DFT results

We ran PBEsol on the LiMg7 (11-20) surface in P-6m2 (4.8 Å thick film) (remark: doubtful) and found that its density of states within about 0.2 eV of the Fermi level is 0.581 states/eV per atom.

When a two-dimensional crystal of 3R-MoSSe (number of layers: 1) is calculated with r2SCAN (remark: doubtful), the electron affinity is 4.5 eV.

When a two-dimensional crystal of Si is calculated with LDA (remark: doubtful), the work function is 4.8 eV.

When ZnSiN2 in P3m1 is calculated with PBEsol, the lattice constant a is 3.041 Å, the lattice constant c is 5.206 Å, the density is 4.839 g/cm³, the mean distance to the nearest neighbour is 1.779 Å and the shortest distance between two atoms is 1.653 Å.